First-principles data

pseudomorphic Zn on monolayer WSe2, 2 monolayers; r2SCAN+rVV10; work function: 4.37 eV; shortest distance from the first layer to substrate Se: 2.69 Å; Bader charge per atom of the first layer: 0.09 e; magnitude of the top layer's Hirshfeld spin moment per atom: 0.00 μB
amorphous Al2O3 on amorphous SiO2, O atom (bonded to 3 Al at 1.78 to 1.94 Å; 3.5 Å from the defect's centre; 3.7 Å into the amorphous Al2O3 from the interface) at an O vacancy (charge 0; 4.4 Å into the amorphous Al2O3 from the interface) in a stack; r2SCAN ΔSCF on HSE06 geometries (remark: atoms' shifts narrowly missed their lab check; one small model of the interface; includes a wider rearrangement of the stack; atoms move off their sites); core-level O 1s binding-energy shift (relative to the mean line inside the amorphous Al2O3 without the defect): 0.23 eV
SiHCH2CHCH2 adsorbate on the Co/Si-terminated CoSi(100) facet; rev-vdW-DF2; net Bader charge on the adsorbate: -0.05 e; work function change on adsorption (one adsorbate per 1.17 nm²): -0.48 eV; highest harmonic wavenumber of the adsorbate: 3076 cm-1
amorphous SiO2 with 4.1×10¹⁴ OH/cm², butyl(dimethylamino)dimethylsilane adsorbed, 1.45 nm² cell, gas at 10 Pa; transition-state theory on HSE06-D3(BJ)//r2SCAN+rVV10 (remark: not checked against measurements; one patch of a glass that a learned potential made; the slab has a lower form); log10 of the equilibrium fractional coverage by the intact molecule, ignoring reactions (250 °C): -3.6
bare TiN(111), ending in Ti, surface N atom (bonded to 6 Ti; 1.1 Å below the surface's top heavy atom; one of 12 alike); RPBE ΔSCF on r2SCAN+rVV10 geometries (remark: its lab check passed, but had no case like this); core-level N 1s binding energy (from the Fermi level, calibrated to one measured line): 397.47 eV; core-level N 1s binding-energy shift (relative to the substrate's own line): 0.25 eV
Si vacancy near the heterointerface of Si0.5Ge0.5 coherently grown on Si(001), 2.1 Å into the Si0.5Ge0.5 from interface 1, at a site bonded to 2 Ge + 2 Si; r²SCAN (remark: one site in one model; the same calculation in HSE06 missed its lab check); transition level above valence band of Si0.5Ge0.5 (-1/-2): 0.21 eV
wurtzite AlN with 4.17% Ca and 4.17% Hf on the cation sublattice, stress-free, one quasi-random Al44Ca2Hf2N48 cell; HSE06 on r2SCAN+rVV10 geometries (remark: this method missed its lab check); calculated band gap (counting any defect levels): 4.84 eV
solid Sr(C14H23)2(thf) (C14H23 has SMILES CC(C)c1cc(C(C)C)c(C(C)C)[cH-]1), molecular crystal, space group C2/c, 2 formula units per primitive cell; PBE0-D4//rev-vdW-DF2 (remark: the same calculation in rev-vdW-DF2 missed its lab check on differences between like compounds); static sublimation energy (no vibrations): 150.8 kJ/mol; sublimation enthalpy at 298 K (estimated as the static energy minus 2RT): 145.9 kJ/mol; D4 dispersion part of the static sublimation energy: 163.1 kJ/mol
hydrogen-terminated Ge(001)-2×1 surface, neutral Ga atom on Ge's site, 1.28 nm² cell; r2SCAN+rVV10; mean length of the Ga atom's bonds to the host (in the sixth atomic layer): 2.43 Å; mean length of the Ga atom's bonds to the host (in the ninth atomic layer): 2.43 Å; mean length of the Ga atom's bonds to the host (in the top atomic layer, without that site's H): 2.42 Å
gas-phase reaction NH3 + cyclo[OSiH2OSiH2OSiH2OSiH2] → NH2SiH2OSiH2OSiH2OSiH2OH, second reactant: a molecular model of a siloxane ring of four Si; surface modeled: silica; PBE0-D3(BJ)//ωB97X-D3(BJ) (remark: not checked against measurements); activation enthalpy at 298 K (from separated reactants, singlet path): 109.7 kJ/mol
monoclinic Hf0.5Zr0.5O2, space group P21/c, with Ti substituted on 6.25% of the cation sublattice, clamped to the polar phase's (111) plane at 0% biaxial strain, in its own lowest orientation, one quasi-random Hf15Zr15Ti2O64 cell; DFT-LDA (remark: not checked against measurements; the monoclinic phase is strongly distorted); calculated band gap (counting any defect levels): 3.30 eV
gas-phase abstraction Ir(acac)(cod) + H → Ir(cyclo[CH2CH2CHCHCH2CHCHCH])(acac) + H2, acac: acetylacetonate, cod: 1,5-cyclooctadiene; transition-state theory with Eckart tunneling on r2SCAN-D4//ωB97X-D3(BJ) (remark: not checked against measurements); log10 of the rate constant in cm³ molecule⁻¹ s⁻¹ (100 °C, high-pressure limit): -9.2; log10 of the rate constant in cm³ molecule⁻¹ s⁻¹ (200 °C, high-pressure limit): -9.4; log10 of the rate constant in cm³ molecule⁻¹ s⁻¹ (300 °C, high-pressure limit): -9.5; log10 of the rate constant in cm³ molecule⁻¹ s⁻¹ (400 °C, high-pressure limit): -9.6
Al-doped, O-deficient tetragonal HfO2 (P42/nmc) with Al on 6.25% of cation sites and compensating vacancies on 1.56% of O sites, stress-free, one quasi-random Hf30Al2O63 cell; DFT-LDA (remark: not checked against measurements; the tetragonal cell is distorted, and is tetragonal only on average); shortest edge of the pseudocubic cell: 5.007 Å; middle edge of the pseudocubic cell: 5.008 Å; longest edge of the pseudocubic cell: 5.104 Å
beta-Si3N4 [P63/m], C on N's site next to C on Si's site, charge +2, spin 1/2, on the N site with 3 Si at a mean 1.73 Å, about Cs symmetry, nucleus: N with 3 Si at 1.73 to 1.76 Å, 3.04 Å from the atom with the most spin, mean of 2 alike; HSE; principal ¹⁴N hyperfine value (smallest in size): 1.77 MHz; principal ¹⁴N hyperfine value (middle in size): 1.78 MHz; principal ¹⁴N hyperfine value (largest in size): 5.25 MHz; core-polarization part of the isotropic ¹⁴N hyperfine coupling: -0.97 MHz
bare Cu(110) following oxygen adsorption, 16.7 × 10¹⁴ cm⁻² O added, reaction 1/2 O2(g) → O(surface), 0.72 nm² cell; rev-vdW-DF2//r2SCAN+rVV10 (remark: r2SCAN+rVV10 missed its lab check; a rebuilt layer, which a real surface needn't reach; r2SCAN+rVV10's magnetism here may be an artefact); mean reaction energy (from zero up to this coverage): -1.49 eV; mean reaction energy (from 11.2 per nm² up to this coverage): -1.10 eV
non-crystalline InGaZnO4 formed by cooling at 270 kelvin per picosecond, O atom (bonded to 1 Ga and 3 Zn at 1.89 to 2.04 Å), defect-free, quenched sample 4; r²SCAN (remark: such values missed their lab check; a learned potential made the glass); quadrupole coupling C_Q of ¹⁷O: -2.07 MHz; field-gradient asymmetry η: 0.68
Ba1 P4 Pd2 [I4/mmm], r2SCAN structure; r2SCAN+SOC + Boltzmann transport with a constant mean free path (remark: the same calculation in r2SCAN missed its lab check); apparent carrier density from the size of the mean Hall coefficient at 295 K: 0.442 ×10²² cm⁻³; Hall mobility at 295 K per nm of mean free path: 4.53 cm²/(V s)
electron-attachment-induced cleavage of vapor-phase H2O2 into neutral HO2 and the atomic hydrogen anion, parent molecule: hydrogen peroxide; CCSD(T)//ωB97X-D3(BJ) (remark: not checked against measurements); thermochemical threshold energy at 0 K: 2.95 eV
adsorbed cyclo-CH(CH2CH3)CH2CH2CH2CH2CH2 on the (321) surface of molybdenum; rev-vdW-DF2 (remark: this method missed its lab check on binding energies); harmonic free energy of adsorption at 10 Pa (200 °C): 0.32 eV; harmonic free energy of adsorption at 10 Pa (300 °C): 0.59 eV; harmonic free energy of adsorption at 10 Pa (400 °C): 0.85 eV
a-Ga2O3, O atom (of a hydroxyl; neighbours Ga at 1.86 Å (which has 5 O), Ga at 1.95 Å (5 O); H at 0.970 Å; 0.97 Å from the defect) at interstitial H (charge +1; as a hydroxyl; nearest metals Ga at 2.3 Å, Ga at 2.3 Å, Ga at 2.8 Å, Ga at 2.8 Å and Ga at 3.2 Å), 1 eV broadening, energy scale calibrated to ZnO's measured peak; r2SCAN with half a core hole (remark: such values missed their lab check; a learned potential made the glass); onset of the O K-edge absorption (where the cross-section reaches 0.25 Mb): 534.94 eV; centroid of the O K-edge absorption (over 528 to 548 eV): 540.65 eV; peak energy of the O K-edge absorption (1st of 2 peaks): 537.0 eV; peak energy of the O K-edge absorption (2nd of 2 peaks): 539.1 eV
a-InZnO (In:Zn = 2:1), O atom (bonded to 2 In and 2 Zn; 3.09 Å from the defect) at an O vacancy holding one H (charge +1; as H on metal; the missing O was bonded to 2 In and 2 Zn; nearest metals In at 2.1 Å, Zn at 2.2 Å, Zn at 2.6 Å, In at 2.6 Å and Zn at 3.3 Å); r²SCAN (remark: such values missed their lab check; a learned potential made the glass); quadrupole coupling C_Q of ¹⁷O: -2.05 MHz; field-gradient asymmetry η: 0.84
gas-phase ion-pair formation e⁻ + GeMe(NMe2) → Ge(NMe2)⁺ + CH3⁻ + e⁻; B2GP-PLYP-D3(BJ)//ωB97X-D3(BJ) (remark: not checked against measurements); thermochemical threshold energy at 0 K: 9.09 eV
Pca2_1 HfO2:Zr (50% of cation sites) with the dopants placed in successive adjacent cation planes perpendicular to the polar phase's c axis, stress-free, Hf16Zr16O64 cell; DFT-LDA (remark: not checked against measurements); Hill bulk modulus: 232 GPa; Hill shear modulus: 115 GPa
bare W(110) surface, reaction MoF6 → MoF5* + F* at a full inhibitor layer of pyridine (bound by pyridine → C5H4N* + ½ H2; 4.7 per nm²), 1.48 nm² cell; optB88-vdW//r2SCAN+rVV10 (remark: not checked against measurements; other bonds change too; the inhibitors move aside, over an unknown barrier); reaction energy (from the separated reactants to the adsorbed products): -0.88 eV